Calculated properties

HSE06 gives Ba$_{2}$MgSeO$_{6}$ [No. 225] a Poisson's ratio (Hill average) of 0.251, a longitudinal speed of sound in a polycrystal of 6.081 km/s, a transverse speed of sound in a polycrystal of 3.507 km/s and an elastic Debye temperature of 499.1 K.